Calculated properties

Crystal & Space group & System & Method & Remark & Result \\
\hline
elementary reaction Si3H8* → SiH3SiH2SiH2* + H* on the Si-terminated (111) surface of C54-phase TiSi2 at a preadsorbed I coverage of 5.9 nm⁻² & - & periodic surface cell of 1.36 square nanometres & optB88-vdW//rev-vdW-DF2 & the same calculation in rev-vdW-DF2 missed its lab check on clean surfaces' barriers; the surface itself rearranges; an adsorbed state may be short-lived; the layer has a lower arrangement that the search missed; the layer rearranges into a higher form than its reference, and a lower one may exist & reverse barrier height, Eb,rev, from products at infinite separation on the surface 0.90 eV \\
monoclinic zirconium dioxide & P2_1/c & F–F defect pair (F_{i}–F_{O}), charge +1, spin 1/2, on the O site with 3 Zr at a mean 2.09 Å, about C1 symmetry, nucleus: Zr with 6 O at 2.05 to 2.29 Å and 2 F at 2.25 to 2.30 Å, 2.29 Å from the atom with the most spin & DFT-HSE06 & the isotropic part is numerically unsure by about 3 MHz; the isotropic part lacks core polarization & ⁹¹Zr hyperfine interaction tensor eigenvalue closest to zero 6.13 MHz; zirconium-91 principal hyperfine coupling (intermediate in magnitude) 6.53 MHz; largest-magnitude principal value of the ⁹¹Zr hyperfine tensor 7.35 MHz \\
wurtzite gallium(III) nitride & P6_3mc & F–Be defect pair (F_{i}–Be_{Ga}), charge 0, C1 symmetry, local vibrational mode: the 4th highest of 5, in a phonon gap & DFT-r2SCAN & - & kinetic energy distribution (KED) fraction for the Be atom in the defect 0.33; modal KE fraction (N neighbour, 1.74 Å from defect Be) 0.25; modal KE fraction (N neighbour, 1.72 Å from defect Be) 0.13; modal KE fraction (N neighbour, 1.80 Å from defect Be) 0.07; inclination to the c axis of the motion of the beryllium atom in the defect 28 deg \\
reaction Ir(EtCp)(chd)* → Ir(EtCp)* + chd* on Ir(211) & - & chd: 1,3-cyclohexadiene & harmonic transition-state theory on rev-vdW-DF2 & this method missed its lab check on barriers; an adsorbate's ring lies on the surface, and has nearly left its metal; no saddle was found on the path & log10(k1/s⁻¹), forward step, T = 200 °C 6.0; log10(k1/s⁻¹), forward step, T = 300 °C 7.5; log10(k1/s⁻¹), forward step, T = 400 °C 8.5; log10 of the reverse reaction rate per site in s⁻¹ at unit coverages and 300 °C -5.8 \\
hafnia (HfO2) & Pca2_1 & vacancy–Si defect pair (V_{O}–Si_{Hf}), charge -1, spin 1/2, on the O site with 3 Hf at a mean 2.10 Å, about C1 symmetry, nucleus: O with 3 Hf at 2.08 to 2.12 Å, 2.73 Å from the atom with the most spin & DFT-HSE06 & the electron may be partly the host's own & ¹⁷O A_iso -29.2 MHz; axial component of the ¹⁷O hyperfine tensor, (A∥ − A_iso)/2 -3.50 MHz; CQ(¹⁷O) -1.50 MHz; η_EFG 0.88; Voronoi atomic spin population ρ 0.035 electrons; s-orbital spin population in the atom's PAW sphere 0.003 electrons \\
cubic indium(III) oxide & - & Zr–Ga defect pair (Zr_{In}–Ga_{In}), charge +1, on the In site with 6 O at 2.18 Å and the In site with 6 O at 2.13 to 2.23 Å, atom: O with 1 Zr at 2.08 Å, 1 Ga at 2.11 Å and 2 In at 2.29 Å, 2.1 Å from the defect & HSE06 ΔSCF on r2SCAN geometries & such values missed their lab check & O 1s core-level shift relative to the perfect crystal 0.40 eV \\
ruthenium metal (Ru) & P6_3/mmc & B-N pair (interstitial B and interstitial N), separated by 3.53 Å, 1 host atom adjacent to both, 6 Ru around B, 6 Ru around N, 96-site supercell & PBEsol on rescaled r2SCAN geometries & not checked against measurements; may not be converged with the cell's size & binding energy of the complex (positive if association is favoured) -0.086 eV \\
zinc blende gallium(III) phosphide & - & Si–O defect pair (Si_{Ga}–O_{P}), charge 0, Cs symmetry, local vibrational mode: the 4th highest of 6, in a phonon gap & DFT-r2SCAN & - & kinetic energy fraction of the mode localized on a P neighbor at 2.38 Å from the defect Si 0.31; kinetic energy distribution (KED) fraction for the O atom in the defect 0.21; fraction of the mode's kinetic energy on a P atom 2.27 Å from the defect's Si atom (larger fraction of 2 such atoms) 0.07; fraction of the mode's kinetic energy on a P atom 2.27 Å from the defect's Si atom (smaller fraction of 2 such atoms) 0.07; kinetic energy distribution (KED) fraction for the Si atom in the defect 0.06; kinetic energy fraction of the mode localized on a Ga neighbor at 1.97 Å from the defect O 0.03 \\
Mo2C & Pbcn & In migration by the vacancy mechanism, on Mo's site, paired with a vacancy of Mo, axes a < c < b & DFT-r2SCAN & not checked against measurements; activation energies built on it missed their lab check & Em (3D) 3.09 eV; energy of the highest solute–vacancy exchange transition state above the lowest-energy solute–vacancy pair 0.92 eV \\
α-cristobalite SiO2(101) with 4.9 single silanols per nm² & - & reaction O-Zr(NMe2)3* + H2 → O-ZrH(NMe2)2* + HNMe2 (co-reactant's ligand exchange; following O-H* + Zr(NMe2)4 → O-Zr(NMe2)3* + HNMe2; the grafted Zr is bonded to one O and one OH of the surface), 1.63 nm² cell & r2SCAN+rVV10 & this method missed its lab check on barriers; the starting surface has a lower form & reaction barrier with respect to the adsorbed initial state 0.84 eV; ETS relative to the separated reactants 0.75 eV; Ea,rev (from adsorbed products) 0.41 eV; effective activation barrier E_eff (maximum height of any state above any preceding state, desorption included) 1.36 eV \\
oxidation by aqueous ClO⁻ of the Si-Si bond at a (100)-like SiHF-Si edge site of the H-terminated Si10 cage model of silicon & - & 3 extra explicit H2O, [etchant] = 1 M, one-step oxidation, not the lowest path found & r2SCAN-D4/SMD//B3LYP-D4 & this method missed its lab check; only the oxidant's O transfer was searched, and its Cl transfer may be much faster & largest free energy barrier at 25 °C measured from the reactants or any preceding minimum 40.1 kJ mol⁻¹ \\
aqueous cleavage of the Si-O bond of Si(OH)3-OC(O)CH3 (a cluster model of deposited SiO2) by water (helped by H3PO4) & - & with 3 extra explicit water molecules and 1 M etchant, via an associative route & ωB97M-V/SMD//B3LYP-D4 & this method missed its lab check; the change with temperature is unreliable & largest free energy barrier at 80 °C measured from the reactants or any preceding minimum 64.3 kJ mol⁻¹; log10 k (Eyring, per bond, k in s⁻¹, 80 °C, 1 M etchant) 3.4; largest free energy barrier at 160 °C measured from the reactants or any preceding minimum 82.8 kJ mol⁻¹; log10 k (Eyring, per bond, k in s⁻¹, 160 °C, 1 M etchant) 3.0 \\